r²SCAN on HSE06 geometries run on ferroelectric orthorhombic hafnia, defect pair of F substituting for O and F substituting for O (F_O–F_O), charge -1, spin 1/2, on the O site with 3 Hf at a mean 2.10 Å and the O site with 4 Hf at a mean 2.18 Å, about C1 symmetry, nucleus: Hf with 6 O at 2.07 to 2.42 Å, with the most spin (remark: hardly checked against measurements for such a metal; this charge is never the stable one; the electron may be partly the host's own; the orbital term is left out, and may be large; the isotropic part lacks core polarization) finished: isotropic hyperfine coupling constant of ¹⁷⁷Hf = -5.54 MHz, ¹⁷⁷Hf anisotropic hyperfine parameter b (A∥ = a + 2b) = 3.59 MHz